First-principles data

compound; symmetry; method; remark; ΔH_mix relative to LaAg₄In (F-43m) and LaAu₄In (F-43m) [meV atom⁻¹]
LaAg3AuIn; R3m; DFT-LDA; doubtful: it includes the strain energy of another functional's geometry; -20.66